Simulation summary

compound; method; remark; lg(k_des/s⁻¹) at T = 200 °C; lg(k_des/s⁻¹) at T = 300 °C; lg(k_des/s⁻¹) at T = 400 °C
Mo(C6H6)2 adsorbed on the Mo(321) surface; detailed balance with unit sticking on rev-vdW-DF2; this method missed its lab check on binding energies; -35.6; -26.5; -20.1